We ran PBEsol+DMFT on the (110) surface of Ti2CoZn (P4/mmm) (8.5 Å film) and found that its maximum dynamically screened moment of a d shell in the paramagnetic state is 0.629 μB, its maximum instantaneous local moment of a d shell is 1.725 μB and its quasiparticle mass enhancement factor m*/mb is 1.554.
When NiAgCu2Al6 (Cm) is calculated with HSE, the density of states within about 0.2 eV of the Fermi energy is 0.212 states/eV per atom.
We ran r2SCAN+rVV10 on a nanosheet of ZrMoTe4 (Cm, No. 8) (2 layers) and found that its electron work function is 5.37 eV.
We ran GGA-PBEsol on Cu substituting for Fe (Cu(Fe)) (next to 4 Fe and 4 Ge) in inverse Heusler Fe2CoGe (6.25% Cu) and found that its density of states within about 0.4 eV of the Fermi energy is 0.658 states/eV per atom, its electron spin polarization in an energy window around EF is -9.52 %, its total spin magnetic moment of the cell is 39.67 μB and its maximum local spin moment is 2.617 μB.
When Ta3W4Cr (P4/mmm, No. 123) is calculated with r²SCAN, the a-axis length is 3.175 Å, the cell length c is 12.72 Å, the mass density is 17.22 g/cm³, the average nearest-neighbor distance ⟨dNN⟩ is 2.732 Å and the closest atom–atom distance is 2.674 Å.
We ran GGA-PBEsol on a thin film exposing the (110) face of PtZnIn (about 11 Å thick, with Al for the outermost In) and found that its density of states within about 0.2 eV of the Fermi energy is 0.461 states/eV per atom.
We ran r²SCAN on MgLa2Sn8 (Cmmm) and found that its density of states within about 0.4 eV of the Fermi energy is 0.523 states/eV per atom.
When the (100) facet of CrCu8 (I4/mmm, No. 139) (7.6 Å film) is calculated with HSE (remark: doubtful: the result may have an error that comes from the set-up or the analysis), the maximum local spin moment is 3.809 μB.
When Ba4NiO6 (R-3c) is calculated with r2SCAN0, the calculated largest gap near EF is 3.526 eV and the calculated highest occupied to lowest unoccupied eigenvalue gap is 3.526 eV.
When the (100) surface of Hg3STe2 (Cmc21) (6.7 Å film) is calculated with HSE03, the calculated direct gap Eg,dir is 1.712 eV.
We ran r2SCAN+rVV10 on NiCu2Al2 (R-3m, No. 166) and found that its density of states within about 0.4 eV of the Fermi energy is 0.549 states/eV per atom.
When Ta3WAs4 (Cc) is calculated with SevenNet-l3i5 (machine-learned potential) (remark: doubtful: it relaxed to a cell whose proportions differ from the given one's by over 8%), the atomic volume is 17.4 Å³ per atom.
We ran r2SCAN+D3(BJ) on a neutral Hf vacancy (V(Hf)) (site 1 of 4) in Hf4SSe3Te4 (Pm, No. 6) (24-atom cell) and found that its mean outward relaxation of the nearest neighbours around the defect is -0.227 Å and its maximum host-atom displacement Δr_max is 1.791 Å.
We ran GGA-PBEsol on a neutral O vacancy (V(O)) (next to 2 Ru and 1 W) in NbWRu2O8 (Pmmm, No. 47) (36-atom cell) and found that its density of states within about 0.4 eV of the Fermi energy is 0.565 states/eV per atom.
We ran GGA-PBEsol on HfTiSi (P-62m, No. 189) and found that its atomic volume is 16.8 Å³ per atom.
When Mg19Sn2In3 (P1, No. 1) (middle pair) is calculated with GGA-PBEsol (remark: doubtful: the reference from which the result counts may be unsound), the defect–defect interaction energy (negative if attractive) is 0.003 eV.
We ran mTASK on Cu2InAlS3Se (P1, No. 1) and found that its calculated bandgap is 1.75 eV.
When Ag substituting for Pt (site 2 of 3) in Pt3Al (P4/mbm) (1 in 24) is calculated with MACE-MPA-0 (machine-learned potential), the ΔE_sub is 0.76 eV.
We ran r²SCAN on MnSe2O5 (C2/c, No. 15) and found that its calculated bandgap is 1.99 eV.
When a neutral Nb-on-Rh antisite (Nb(Rh)) in NbRhSi (Pnma, No. 62) (24-atom cell, from the pure elements) is calculated with optB88-vdW (remark: doubtful: it includes the strain energy of another functional's geometry), the formation enthalpy is 2.14 eV.
When Te substituting for P (next to 4 In) in InGaP2 (P-4m2) (1 in 12) is calculated with r²SCAN, the a-axis length is 4.049 Å, the cell length c is 17.33 Å and the average nearest-neighbor distance at the 4-coordinate dopant site is 2.855 Å.
When CsAgRuBrCl5 (P1, No. 1) is calculated with GGA-PBEsol, the atomic volume is 31.7 Å³ per atom.
We ran r²SCAN on B substituting for C (B(C)) in AcCN2F (P21/m, No. 11) (1 in 6) and found that its calculated largest gap near EF is 3.503 eV and its calculated highest occupied to lowest unoccupied eigenvalue gap is 0.191 eV.
We ran HSE on Cd2Zn3Hg3S6Se2 (P1, No. 1) (remark: doubtful: it includes the strain energy of another functional's geometry) and found that its enthalpy of mixing ΔH_mix from the Cm end members CdZn3S3Se and CdHg3S3Se is 1.284 meV/atom.